## tetragonal uranium iridium silicide UIr2Si2 (#139), neutral U-site vacancy, 30 atoms/cell
HSE06 hybrid DFT results
average DOS within approximately ±0.4 eV of the Fermi level: 0.270 states/eV per atom
spin polarization near the Fermi level: -3.96 %
net spin magnetization integrated over the cell: 3.972 μB
largest on-site spin moment: 2.342 μB

## tetragonal hafnium iridium nickel silicide Hf2IrNi3Si4 (#115), Co at the Ni position (8-fold site), sublattice concentration 1/12
r2SCAN+rVV10 results
average DOS within approximately ±0.4 eV of the Fermi level: 0.294 states/eV per atom

## trigonal tantalum niobium vanadium carbide TaNb3V2C3 (#156), neutral Ta-site vacancy, 36 atoms/cell
r2SCAN+rVV10+SOC results
average DOS within approximately ±0.4 eV of the Fermi level: 0.531 states/eV per atom

## SrCa4Ag2 (P21/m), neutral Ca vacancy (3-fold site), 28-atom cell
DFT (PBEsol) results
average DOS within approximately ±0.4 eV of the Fermi level: 0.864 states/eV per atom

## tetragonal ZrV4Ru5 intermetallic (#123), neutral Zr-on-Ru antisite defect (14-fold site), 40 atoms/cell
HISS results
average DOS within approximately ±0.4 eV of the Fermi level: 0.587 states/eV per atom

## trigonal RuRhCoAl intermetallic (#156), neutral Al-on-Ru antisite defect, 36 atoms/cell
r2SCAN meta-GGA results
average DOS within approximately ±0.4 eV of the Fermi level: 0.648 states/eV per atom
spin polarization near the Fermi level: -21.31 %
largest on-site spin moment: 2.128 μB

## famatinite Cu3SbS4, Re at the Cu position (site 1 of 2), sublattice concentration 1/12
rMS-RPBEl results
average DOS within approximately ±0.4 eV of the Fermi level: 0.341 states/eV per atom

## orthorhombic La2AgCu intermetallic (#31), Pt at the Ag position, sublattice concentration 1/8
r2SCAN+D3(BJ)-ATM+SOC results
average DOS within approximately ±0.4 eV of the Fermi level: 0.847 states/eV per atom

## tetragonal CrAu3 intermetallic (#139), neutral Au-on-Cr antisite defect, 32 atoms/cell
r2SCAN meta-GGA results
average DOS within approximately ±0.4 eV of the Fermi level: 0.285 states/eV per atom
spin polarization near the Fermi level: -0.26 %
net spin magnetization integrated over the cell: 4.744 μB
largest on-site spin moment: 3.971 μB

## hexagonal strontium zinc aluminum silicide Sr4Zn2AlSi5 (#187), Ag at the Zn position, sublattice concentration 1/6
OFR2 results
remark: doubtful: the cells may differ in a second way, such as a distortion that only some of them made, so their differences needn't come from the stated change
average DOS within approximately ±0.4 eV of the Fermi level: 0.383 states/eV per atom

## Ca2IrPd3Sn4 (P-4m2), Sr substituting for Ca, 1 in 8
HSE06 hybrid DFT results
average DOS within approximately ±0.4 eV of the Fermi level: 0.366 states/eV per atom

## Zr2GaN (R-3m)
HSE06 hybrid DFT results
average DOS within approximately ±0.4 eV of the Fermi level: 0.313 states/eV per atom
GH: 90.58 GPa
aggregate Young's modulus Y (VRH): 227.4 GPa
ν_VRH: 0.255
vL (polycrystal): 6.306 km s⁻¹
aggregate shear-wave velocity VS: 3.616 km s⁻¹

## rhombohedral platinum telluride PtTe (#166), Ca at the Pt position, dopant: Ca, 7.14%
rVV10 results
average DOS within approximately ±0.4 eV of the Fermi level: 0.580 states/eV per atom

## monoclinic Ag3TeS3 (#11), P at the S position (site 3 of 3), sublattice concentration 1/12
DFT (PBEsol) results
average DOS within approximately ±0.4 eV of the Fermi level: 0.215 states/eV per atom

## IrNi14Ga (Amm2), neutral Ir-on-Ni antisite (site 6 of 7), 48-atom cell
vdW-DF2 results
average DOS within approximately ±0.4 eV of the Fermi level: 1.532 states/eV per atom
spin polarization near the Fermi level: -35.82 %
net spin magnetization integrated over the cell: 18.89 μB
largest on-site spin moment: 0.595 μB

## Cu3Sn (P63/mmc)
HSE06 hybrid DFT results
average DOS within approximately ±0.4 eV of the Fermi level: 0.214 states/eV per atom

## cubic MgBa2SbO6 (#225)
r2SCAN+rVV10+SOC results
average DOS within approximately ±0.4 eV of the Fermi level: 0.658 states/eV per atom

## A15 SnV3, Ti at the Sn position, sublattice concentration 1/8
DFT (PBEsol) results
average DOS within approximately ±0.4 eV of the Fermi level: 1.283 states/eV per atom

## Pd2AuAgSn4 (P2/m)
HSE06 hybrid DFT results
average DOS within approximately ±0.4 eV of the Fermi level: 0.300 states/eV per atom

## orthorhombic Sc6Ag5Cu intermetallic (#71), neutral interstitial O atom, 24 atoms/cell
HSE06 hybrid DFT results
average DOS within approximately ±0.4 eV of the Fermi level: 0.539 states/eV per atom

## hexagonal molybdenum rhenium tin sulfide MoReSn2S8 (#187)
TASK results
average DOS within approximately ±0.4 eV of the Fermi level: 0.198 states/eV per atom

## tetragonal tantalum niobium antimonide Ta2NbSb (#131), Cr at the Nb position, sublattice concentration 1/8
HSE06 hybrid DFT results
average DOS within approximately ±0.4 eV of the Fermi level: 0.320 states/eV per atom

## hexagonal hafnium titanium germanide Hf3Ti2Ge3 (#193), neutral Ti-site vacancy, 32 atoms/cell
HSE06 hybrid DFT results
average DOS within approximately ±0.4 eV of the Fermi level: 0.409 states/eV per atom

## orthorhombic TiWCoPt intermetallic (#47)
HSE06 hybrid DFT results
average DOS within approximately ±0.4 eV of the Fermi level: 0.632 states/eV per atom